{"formula": "CH3OH* → CH2OH* + H* on W(110)", "xc": "rev-vdW-DF2", "remark": "this method missed its lab check", "reaction barrier measured from the adsorbed reactant [eV]": 0.72, "TS energy vs. gas-phase reactant [eV]": -0.18}
{"formula": "Ni2ZrAl", "sg": "Fm-3m", "case": "r2SCAN structure", "xc": "LAK", "remark": "the lattice has imaginary phonons at 295 K in one or more functionals", "⟨vF⟩ [×10⁵ m/s]": 3.76}
{"formula": "clean NiSi(010) (Pnma setting, b the shortest axis)", "case": "C atom (in C2H5S; bonded to 2 H, C and S) of reacted EtSH (split into C2H5S (on Si) and H (on Si)), coverage 0.89 per nm²", "xc": "r2SCAN on r2SCAN+rVV10 geometries", "remark": "the thin slab distorts; the surface is metastable, as it has a lower form; other products may be lower", "Bader charge on C in the ground state [e]": -0.07, "QTAIM charge of C in the presence of the core hole, including the hole's charge [e]": -1.08, "increase in the adsorbate's Bader electron population with the core hole (an overestimate of the charge transfer)": 0.58}
{"formula": "isolated system of one neutral silicon atom and one neutral chromium atom", "case": "lowest electronic state found, spin-unrestricted", "xc": "scalar-relativistic MP2", "remark": "less sure, as one determinant describes the pair poorly; unlike r2SCAN's", "net number of unpaired spins at a separation of 0.7 Å": 2}
{"formula": "hydroxylated anatase TiO2(001), with 4.7 terminal OH per nm²", "case": "N atom (in C6H6N; bonded to H and C, and to Ti of the surface) of the adsorbed product of the step OH* + aniline → NHPh* + H2O, coverage 0.78 per nm²", "xc": "PBEsol ΔSCF on r2SCAN+rVV10 geometries", "remark": "the real surface's full reconstruction is left out; the product may have lower forms", "N 1s BE (vs. E_vac of the adsorbate-free surface, one-point calibration to experiment) [eV]": 403.04}
{"formula": "gas-phase reaction AlI3 + H2S → AlI2(SH) + HI", "xc": "ωB97M-V//PBE0-D3(BJ)", "remark": "not checked against measurements", "reaction enthalpy at 298 K [kJ mol⁻¹]": 30.7, "Gibbs free energy change of the reaction at 298 K and 1 bar [kJ mol⁻¹]": 28, "Gibbs free energy change of the reaction at 500 K and 1 bar [kJ mol⁻¹]": 25, "Gibbs free energy change of the reaction at 700 K and 1 bar [kJ mol⁻¹]": 22}
{"formula": "amorphous InGaZnO4 of low density (4.75 g/cm³)", "case": "Zn atom (bonded to 4 O at 1.89 to 2.21 Å), defect-free, quenched sample 1", "xc": "r2SCAN meta-GGA", "remark": "such values missed their lab check; a learned potential made the glass; the sign means little, as η is near 1", "⁶⁷Zn C_Q [MHz]": 27.7, "quadrupolar asymmetry parameter ηQ": 0.94}
{"formula": "(110) surface of molybdenum with a 2×1 superstructure of oxygen in threefold hollows at half-monolayer coverage", "case": "Cl atom (bonded to Ta; Cl-Ta 2.26 Å; one of 2 alike) of intact adsorbed TaCl5, coverage 0.89 per nm²", "xc": "r2SCAN+rVV10", "remark": "at best metastable, as a reacted form is lower", "height above the topmost non-hydrogen atom of the adsorbate-free surface [angstrom]": 2.7}
{"formula": "gas-phase dissociative attachment (e + InO(OH) → OH⁻ + InO)", "xc": "r2SCAN-D4//ωB97X-D3(BJ)", "remark": "not checked against measurements", "thermochemical onset at 0 K [eV]": 1.41}
{"formula": "hydroxylated α-cristobalite SiO2(101) (single silanols, 4.9 OH/nm²)", "case": "band of the bend of OH bonded to Hf and Si (one mode per cell) at the reacting site before the step O-HfCl3* + H2S → O-HfCl2(SH)* + HCl (earlier: HfCl4 binds at O-H and loses Cl as HCl), 1.6 nm² cell", "xc": "rev-vdW-DF2", "remark": "such values missed their lab check in r2SCAN+rVV10", "wave number (harmonic) [1/cm]": 1118}
{"formula": "aqueous equilibrium [Au(H2O)2]⁺ + S2O3²⁻ ⇌ [Au(S2O3)(H2O)]⁻ + H2O", "case": "ligand, in any protonation state: thiosulfate", "xc": "ωB97M-V/SMD//B3LYP-D4 with no outer waters", "remark": "this method missed its lab check; the method's mean absolute error on like measurements is 8.1 log units", "log stability constant (log₁₀ K) at 25 °C": 25.1, "ΔrG° at 25 °C [kJ mol⁻¹]": -143.2}
{"formula": "single Li atom on freestanding pristine monolayer 1T-ZrS2", "xc": "r2SCAN+rVV10", "remark": "this method missed its lab check", "adsorption energy at the most stable site, relative to the isolated atom (positive = bound) [eV]": 3.06, "energy at the most stable site relative to bulk Li [eV]": -1.44}
{"formula": "ion-pair production in the gas phase (e + SF2Cl → SF2⁺ + Cl⁻ + e)", "xc": "r2SCAN-D4//ωB97X-D3(BJ)", "remark": "not checked against measurements", "thermochemical onset at 0 K [eV]": 7.79}
{"formula": "reaction 2 Rh(acac)3(g) + 9 Al(CH3)3(g) → Rh2Al9(s) + 6 CH3CHCH2(g) + 6 C2H4(g) + 15/2 C2H2(g) + 12 CO(g) + 24 H2(g)", "case": "acac: acetylacetonate", "xc": "optB88-vdW//rev-vdW-DF2", "remark": "this method missed its lab check, putting depositions too far uphill", "ΔE_elec of reaction [eV]": 41.08, "reaction free energy at 200 °C with each gas at 1 bar [eV]": 7.76, "reaction free energy at 300 °C with each gas at 1 bar [eV]": 2.01, "reaction free energy at 400 °C with each gas at 1 bar [eV]": -3.74}
{"formula": "transition state of the gas-phase ligand exchange IrF6 + SiH3N(CH3)2 → Ir(N(CH3)2)F5 + SiH3F", "case": "doublet path", "xc": "ωB97X-D3(BJ)", "imaginary frequency magnitude [1/cm]": 156, "Hirshfeld charge of the first reactant fragment [e]": -0.29, "net spin population (α − β) on the first reactant moiety": 1.08}
{"formula": "In-Ga-Zn oxide (amorphous, 4:2:3 metal atomic ratio)", "case": "O atom (neighbours Ga at 1.89 Å (which has 5 O), Zn at 2.08 Å (5 O), In at 2.10 Å (6 O), In at 2.26 Å (6 O)), defect-free, quenched sample 4, 1 eV broadening, energy scale calibrated to ZnO's measured peak", "xc": "r2SCAN with half a core hole", "remark": "such values missed their lab check; a learned potential made the glass", "oxygen K-edge XAS onset (0.25 Mb cross-section threshold) [eV]": 531.89, "intensity-weighted mean energy of the O K-edge absorption (528–548 eV) [eV]": 539.19, "O K-edge XAS peak position (1st of 6 peaks) [eV]": 534.0, "hν at the 2nd of 6 O K-edge absorption maxima [eV]": 537.4, "O K-edge XANES peak position (peak 3 of 6) [eV]": 539.3, "location of the 4th of 6 maxima in the O K-edge absorption cross-section [eV]": 541.4}
{"formula": "the gas-phase reaction SiI3OCH3 → SiIOCH3 + I2", "xc": "r2SCAN-D4//PBE0-D3(BJ)", "remark": "the same calculation in ωB97M-V missed its lab check on main-group barriers; the saddle lies below the separated products; the program warned about an electronic state", "activation enthalpy ΔH‡ at 298 K, one step [kJ mol⁻¹]": 265.1}
{"formula": "TiN(111), with a full layer of O in the places of the next N, and H on one O in three", "case": "reaction O-H* + HfCl4 → O-HfCl3* + HCl (first ligand exchange), 0.93 nm² cell", "xc": "transition-state theory on r2SCAN+rVV10", "remark": "this method missed its lab check on barriers; a higher saddle may lie on the way", "common logarithm of the rate constant in s⁻¹ for the adsorbed reactant to cross the barrier at 100 °C": 4.1, "common logarithm of the rate constant in s⁻¹ for the adsorbed reactant to cross the barrier at 200 °C": 6.0, "common logarithm of the rate constant in s⁻¹ for the adsorbed reactant to cross the barrier at 300 °C": 7.3, "common logarithm of the rate constant in s⁻¹ for the adsorbed reactant to cross the barrier at 400 °C": 8.1}
{"formula": "gas-phase dissociative electron attachment e⁻ + CH2=CMeCOOMe → CH3OCO + CH3CCH2⁻", "case": "parent molecule: methyl methacrylate", "xc": "ωB97M-V//ωB97X-D3(BJ)", "remark": "not checked against measurements", "thermochemical onset at 0 K [eV]": 3.73}
{"formula": "monoclinic ZrO2(-111), hydroxylated (4.5 bridging OH per nm²)", "case": "reaction HfCp2Me2 → Hf(C5H5)2Me* + Me* (HfCp2Me2 = bis(cyclopentadienyl)dimethylhafnium), 1.33 nm² cell", "xc": "r2SCAN+rVV10", "remark": "not checked against measurements", "ΔE_rxn (separated reactants → adsorbed products, surface annealed) [eV]": -1.25}
{"formula": "bixbyite In2O3", "sg": "Ia-3", "case": "Mg on In's site, C2-symmetric In site, charge -1, no free-carrier scattering", "xc": "r2SCAN + T-matrix and Boltzmann transport", "remark": "this method missed its lab check on dopants that give free carriers; the defect's scattering is probably a little low", "defect concentration nd that lowers κL by 10% at 300 K [per cm³]": 2.2e+20}
{"formula": "clean W(110) vs. a-Si3N4, σ(NH2) = 4.3 nm⁻², σ(NH) = 4.3 nm⁻²", "case": "initial uptake of HfCl4 after the inhibitor bis(dimethylamino)dimethylsilane (100 Pa; a layer with a one-molecule gap in each cell wherever it stays), precursor at 10 Pa", "xc": "transition-state theory on optB88-vdW//r2SCAN+rVV10 (no better than guessing on published processes)", "remark": "r2SCAN+rVV10 missed its lab check on sticking probabilities; first steps on ideal surfaces, not a film's selectivity; one patch of a glass that a learned potential made; the slab has a lower form; this approach missed its lab check on selectivity; uptake on Si3N4 may be too high; uptake on W(110) may be too high", "log10 of the uptake selectivity for W(110) over Si3N4 (ratio of rates) at 150 °C": 0.0, "log10 of the uptake selectivity for W(110) over Si3N4 (ratio of rates) at 250 °C": 0.0, "log10 of the uptake selectivity for W(110) over Si3N4 (ratio of rates) at 350 °C": 0.0}
{"formula": "a 6-atom Cu cluster on bare TaC(100)", "case": "lowest heaped or upright form", "xc": "r2SCAN+rVV10", "shortest intracluster Cu–Cu distance [angstrom]": 2.35, "nearest-neighbour distance to surface C [angstrom]": 1.92, "net atomic charge summed over the cluster, Bader method [e]": -0.30, "Σm_Hirshfeld over the cluster atoms (spin only) [μB]": 0.0, "cluster adhesion energy referenced to the unrelaxed gas-phase cluster in its supported shape (positive means bound) [eV]": 8.66}
{"formula": "TiCuSi", "sg": "Pnma", "case": "r2SCAN structure, axes b < a < c", "xc": "DFT (PBEsol)", "ballistic-limit conductance per cross-sectional area, current crossing the (001) plane [×10¹⁵ S/m²]": 0.337, "ballistic-limit conductance per cross-sectional area, current crossing the (100) plane [×10¹⁵ S/m²]": 0.517, "ballistic-limit conductance per cross-sectional area, current crossing the (010) plane [×10¹⁵ S/m²]": 0.345, "ballistic-limit conductance per cross-sectional area, current crossing the (110) plane [×10¹⁵ S/m²]": 0.388, "ballistic-limit conductance per cross-sectional area, current crossing the (101) plane [×10¹⁵ S/m²]": 0.467, "ballistic-limit conductance per cross-sectional area, current crossing the (011) plane [×10¹⁵ S/m²]": 0.348}
{"formula": "isolated system of one neutral aluminum atom and one neutral phosphorus atom", "case": "lowest electronic state found, relative to the separate atoms", "xc": "scalar-relativistic r2SCAN", "remark": "not checked against measurements", "pair interaction energy at an interatomic distance of 0.125 Å [eV]": 9978.1, "pair interaction energy at an interatomic distance of 0.15 Å [eV]": 7340.6, "pair interaction energy at an interatomic distance of 0.2 Å [eV]": 4299.1, "pair interaction energy at an interatomic distance of 0.25 Å [eV]": 2701.9, "pair interaction energy at an interatomic distance of 0.3 Å [eV]": 1805.7, "pair interaction energy at an interatomic distance of 0.35 Å [eV]": 1277.0}
{"formula": "(2×1) reconstruction of clean Si(001)", "case": "band of the rock of PH2 bonded to Si (one mode per cell) at the reacting site after the step PH3(g) → PH2* + H* (at the two atoms of one dimer (bare Si and bare Ge)), 2.4 nm² cell", "xc": "rev-vdW-DF2", "remark": "not checked against measurements; the product may have lower forms", "infrared band strength per cell for out-of-plane polarisation [km/mol]": 2.1}
{"formula": "amorphous In-Zn oxide (In:Zn = 1:3)", "case": "Zn atom (bonded to 4 O at 1.93 to 2.02 Å), defect-free, quenched sample 3", "xc": "LAK on r2SCAN geometries", "remark": "such values missed their lab check; a learned potential made the glass; the sign means little, as η is near 1", "⁶⁷Zn C_Q [MHz]": 14.4}
{"formula": "the reaction IrCp(CO)2* + O* → Ir(CO)2* + cyclo[CH(O)CHCHCHCH]* on Ir(111)", "xc": "r2SCAN+rVV10//rev-vdW-DF2", "remark": "this method puts whole depositions too far uphill", "ΔE of reaction with adsorbates at infinite separation [eV]": 0.27}
{"formula": "Hf5ZnSb3", "sg": "P63/mcm", "case": "r2SCAN structure", "xc": "r2SCAN+SOC + Boltzmann transport with a constant mean free path", "remark": "not checked against measurements", "transverse orbital magnetoresistance Δρ/ρ at Bλ = 100 T nm (averaged over three axes) [%]": 3.1, "transverse orbital magnetoresistance Δρ/ρ at Bλ = 1000 T nm (averaged over three axes) [%]": 53, "longitudinal Lorentz-force magnetoresistance Δρ/ρ0 (three-axis mean, B × mean free path = 100 T nm) [%]": 1.2, "longitudinal Lorentz-force magnetoresistance Δρ/ρ0 (three-axis mean, B × mean free path = 1000 T nm) [%]": 16}
{"formula": "a-Ga-Zn-O (Ga:Zn = 1:2) containing an H_i defect", "case": "156-atom sample no. 3, Fermi level at the conduction band minimum, against ½H2", "xc": "HSE06 hybrid DFT", "remark": "a learned potential made the glass; not checked against measurements; includes a lasting rearrangement of the glass", "formation energy E_f at the most favorable site for OH with two neighboring trapped electrons at charge -1 [eV]": 0.24}
{"formula": "Si-Si scission by H2O(l) (Si model cluster: SiH2(OH)-Si(OH)3)", "case": "3 further explicit waters, in pure water, associative path", "xc": "r2SCAN-D4/SMD//B3LYP-D4", "remark": "this method missed its lab check", "ΔG of the product complex vs. separated reactants (25 °C) [kJ mol⁻¹]": -114.2}
{"formula": "zinc blende AlN", "case": "stress-free", "xc": "r2SCAN+rVV10", "lattice constant a [angstrom]": 4.365}